DFT results

VASP (PBEsol, Makov-Payne) gives 3-fold V_O beside both dopants in (Sn, Sc) co-doped polar HfO2 with Δμ(O) = −2 eV a structural relaxation energy associated with the first electron of 1.19 eV, a vertical excitation energy of the first trapped electron to the conduction band edge of 3.69 eV, a correlation energy U of the defect center of -0.285 eV and a BE of 0.829 eV.